{"formula": "AlPd2", "sg": "No. 62", "xc": "GGA-PBEsol", "N(E) within ~0.4 eV of EF [states/eV per atom]": 0.357}
{"formula": "Ag2Au", "sg": "No. 71", "case": "point defect Pd_{Au}, substitution level 1/9", "xc": "SevenNet-l3i5 (machine-learned potential)", "ΔE_sub [eV]": -0.14}
{"formula": "zinc telluride (ZnTe)", "sg": "No. 216", "case": "point defect P_{Zn}, substitution level 1/16", "xc": "HSE", "calculated largest eigenvalue gap in the neighborhood of the Fermi level [eV]": 1.421, "calculated electronic gap between occupied and empty levels [eV]": 0.000, "net spin magnetization integrated over the cell [μ_B]": 1, "max. atomic spin moment ms [μ_B]": 0.426, "experiment": "undoped ZnTe (sphalerite, F-43m): band gap = 2.2 eV"}
{"formula": "SnNiPd", "case": "film, in (010) orientation,, thickness t ≈ 9 Å (ordered-cell indices), Cu substitution at the outermost Pd sites", "xc": "HSE", "N(E) within ~0.2 eV of EF [states/eV per atom]": 0.317}